## HfNbSi2C4 (P3m1), (0001) biaxial strain, ε_∥ = -2.25%, ε_⊥ = 0
r²SCAN results
avg. NN distance r_NN: 1.949 Å
min. C–1NN distance: 1.862 Å
longest center-to-vertex distance in the C coordination polyhedron: 2.066 Å